Calculated properties

- Si(111) with singly terminated top-layer atoms (5.2 per nm² carrying Br instead of H, any others keeping H), recoil ejection of SiBr from the surface, kick along the outward normal to the group SiBr as a whole, which has 3 Si-Si bonds to the surface and whose Si lies 2.23 Å below the highest atom, 1.15 nm² cell at 0 K, one trajectory after a recoil of 16.42 eV, the departing fragment being the kicked atoms with any ligands that hung on them, less any that have broken away: r²SCAN molecular dynamics fragment magnetic moment from atomic-sphere integration, t = 9.63 fs 0.00 Bohr magnetons, fragment magnetic moment from atomic-sphere integration, t = 19.78 fs 0.00 Bohr magnetons, fragment magnetic moment from atomic-sphere integration, t = 30.3 fs 0.00 Bohr magnetons, fragment magnetic moment from atomic-sphere integration, t = 41.35 fs 0.00 Bohr magnetons, fragment magnetic moment from atomic-sphere integration, t = 54.94 fs 0.00 Bohr magnetons, fragment magnetic moment from atomic-sphere integration, t = 67.28 fs 0.15 Bohr magnetons
- monoclinic HfO2(-111), starting from the bare surface, with 2 Br put in place of O at 5.3 per nm², recoil ejection of HfBr2 from the surface, kick along the outward normal to the group HfBr2 as a whole, which has 3 Hf-Br and 1 Hf-O bonds to the surface and whose Hf lies 2.07 Å below the highest atom, 1.31 nm² cell at 0 K, one trajectory after a recoil of 12.2 eV, the departing fragment being the kicked atoms with any ligands that hung on them, less any that have broken away: r²SCAN molecular dynamics (remark: may be off, as the trajectory didn't conserve energy well) fragment magnetic moment from atomic-sphere integration, t = 20.04 fs 0.00 Bohr magnetons, fragment magnetic moment from atomic-sphere integration, t = 44.04 fs 0.00 Bohr magnetons, fragment magnetic moment from atomic-sphere integration, t = 71.81 fs 0.00 Bohr magnetons, fragment magnetic moment from atomic-sphere integration, t = 101.64 fs 0.00 Bohr magnetons, fragment magnetic moment from atomic-sphere integration, t = 139.95 fs 0.00 Bohr magnetons, fragment magnetic moment from atomic-sphere integration, t = 179.47 fs 0.00 Bohr magnetons